Computed values

compound; system; theory; remark; weakening of adsorption relative to the clean surface (positive if weaker) [eV]
Ru(CO)5* on O-precovered Ru(0001), 10.1 O nm⁻²; lateral cell area: 1.59 nm²; rev-vdW-DF2; "this method missed its lab check on clean surfaces; an adsorbed state may be short-lived; a ligand is bound by another atom than usual; it may split as it lands"; 2.40